First-principles data

L12 Ni₃Fe was studied in EAM (force field), where its bulk modulus equals 298 GPa.